With SevenNet-0 (machine-learned potential), we obtain for an Ir substitutional on Ag (Ir_Ag) in orthorhombic silver aluminum oxide (1 out of 8) a substitution energy of 2.52 eV.

Calculations on Sb substituting for Zn in Ba2ZnBi2 (space group C2/c) (1 in 6) with r2SCAN yield a substitution energy of 1.56 eV.

Calculations on a Sn substitutional on In (Sn_In) in Sr8MgIn2 (space group Immm, orthorhombic) (1 out of 6) with N12 (remark: doubtful: it includes the strain energy of another functional's geometry) yield a substitution energy of -0.58 eV.

With r2SCAN+SOC, we obtain for a Pb substitutional on Si (Pb_Si) in YRe4Si2 (space group P42/mnm, tetragonal) (1 out of 8) (remark: doubtful: it includes the strain energy of another functional's geometry) a substitution energy of 4.00 eV.

Calculations on a Bi substitutional on Zn (Bi_Zn) in Zn4SnGeO8 (space group I-4m2, tetragonal) (1 out of 8) with LDA (remark: doubtful: it includes the strain energy of another functional's geometry) yield a substitution energy of 3.12 eV.

With r2SCAN+D4, we obtain for an As substitutional on Te (As_Te) (site 3 of 5) in a sheet of In2Ga4Te5Se (1 out of 15) a substitution energy of 1.45 eV.

Calculations on a Sn substitutional on Ga (Sn_Ga) (12-fold site) in AgGa6 (space group P4/mmm, tetragonal) (1 out of 24) with HSE06 yield a substitution energy of 0.33 eV.

Calculations on a Sb substitutional on Sn (Sb_Sn) in V6SnGe (space group Pm-3, cubic) (1 out of 4) with r2SCAN+SOC yield a substitution energy of -0.70 eV.

Calculations on a Ge substitutional on O (Ge_O) (2-fold site) in benitoite-type BaSi4O9 (1 out of 18) with r2SCAN+D3(BJ) yield a substitution energy of 9.40 eV.

Calculations on a Sb substitutional on S (Sb_S) (3-fold site) in K2SrZn2S4 (space group C2/m, monoclinic) (1 out of 24) with MACE-MPA-0 (machine-learned potential) yield a substitution energy of 2.32 eV.

With r2SCAN, we obtain for a Ta substitutional on vanadium (Ta_V) (site 2 of 3) in V5Mn6Ga (space group C2/m, monoclinic) (1 out of 10) (remark: doubtful) a substitution energy of 0.85 eV.

Calculations on Ag substituting for Au in Co2AuSi4 (space group R-3m) (1 in 4) with vdW-DF3-opt2 (remark: doubtful: it includes the strain energy of another functional's geometry) yield a substitution energy of 0.62 eV.

With r2SCAN+rVV10, we obtain for a Zn substitutional on In (Zn_In) in ScCd3InO6 (space group R3m, rhombohedral) (1 out of 4) a substitution energy of 3.09 eV.

Calculations on Cu substituting for Ag (next to 3 Ga and 6 Sc) in ScAgGa (space group P31m) (1 in 9) with HSE06 yield a substitution energy of -0.19 eV.

Calculations on a Na substitutional on Mg (Na_Mg) in Mg2ZrO4 (space group I41/amd, tetragonal) (1 out of 8) with HSE06 (remark: doubtful: it includes the strain energy of another functional's geometry) yield a substitution energy of 5.52 eV.

With BEEF-vdW, we obtain for Te at a substitutional site (Te_Ge) (site 2 of 2) in 4H-germanium (1 out of 72) (remark: doubtful: it includes the strain energy of another functional's geometry) a substitution energy of 0.77 eV.

Calculations on a Sn substitutional on Ge (Sn_Ge) in Ag2ZnGeSe4 (space group I-4, tetragonal) (1 out of 5) with MACE-MPA-0 (machine-learned potential) yield a substitution energy of -0.26 eV.

Calculations on a Re substitutional on Pt (Re_Pt) in Cu3Au-type PtCu3 (1 out of 8) with r2SCAN+SOC (remark: doubtful: it includes the strain energy of another functional's geometry) yield a substitution energy of 2.77 eV.

With HSE06+D3(BJ), we obtain for a Cl substitutional on O (Cl_O) (site 1 of 3) in trivanadium heptaoxide (space group Pmmn, orthorhombic) (1 out of 28) (remark: doubtful: it includes the strain energy of another functional's geometry) a substitution energy of 0.97 eV.

Calculations on a Pb substitutional on Ge (Pb_Ge) in rutile germanium oxide (space group P42/mnm, tetragonal) (1 out of 8) with PBEsol yield a substitution energy of 3.83 eV.

With r2SCAN, we obtain for Zn substituting for Au (next to 1 Au, 4 Bi, 4 Cu and 1 Sn) in Au2Cu2SnBi (space group I4mm) (1 in 10) a substitution energy of 0.21 eV.

With PBEsol, we obtain for a S substitutional on P (S_P) (site 2 of 5) in In6P5As (space group Pm, monoclinic) (1 out of 10) a substitution energy of -0.05 eV.

Calculations on a Ga substitutional on Zn (Ga_Zn) in BaCaZnS3 (space group Cmcm, orthorhombic) (1 out of 6) with r2SCAN yield a substitution energy of 1.37 eV.

Calculations on Ga substituting for Si in CdSiP2 (space group I-42d) (1 in 8) with HSE06 (remark: doubtful: it includes the strain energy of another functional's geometry) yield a substitution energy of 1.01 eV.

With PET-OMat-S (machine-learned potential), we obtain for a Zn substitutional on Al (Zn_Al) (next to 2 P and 2 Sb) in Ga6Al2P7Sb (space group P1, triclinic) (1 out of 4) a substitution energy of 0.44 eV.

With PBEsol, we obtain for a Rh substitutional on Si (Rh_Si) in chalcopyrite magnesium silicon diphosphide (1 out of 10) a substitution energy of 1.59 eV.

With r2SCAN, we obtain for Ga substituting for Zn (site 1 of 4) in Cd3Zn4O7 (space group Cm) (1 in 12) a substitution energy of -0.74 eV.

Calculations on S substituting for O (site 1 of 3) in Ga2Al3O8 (space group C2/m) (1 in 16) with SevenNet-0 (machine-learned potential) yield a substitution energy of 3.36 eV.

Calculations on an Al substitutional on In (Al_In) (next to 2 S and 2 Se) in AgIn5S4Se4 (space group P-42m, tetragonal) (1 out of 10) with MACE-MPA-0+D3(BJ) (machine-learned potential) yield a substitution energy of -0.85 eV.

Calculations on a Tl substitutional on Hg (Tl_Hg) (site 1 of 3) in CdHg6SeTe6 (space group Imm2, orthorhombic) (1 out of 12) with HSE06 (remark: doubtful: it includes the strain energy of another functional's geometry) yield a substitution energy of 0.63 eV.

Calculations on a Zn substitutional on Pd (Zn_Pd) in ScPd2Cu (space group P4/mmm, tetragonal) (1 out of 16) with HSE06 yield a substitution energy of 2.33 eV.

Calculations on N substituting for O (site 3 of 3) in K2LiBO3 (space group P1) (1 in 18) with r2SCAN yield a substitution energy of 5.04 eV.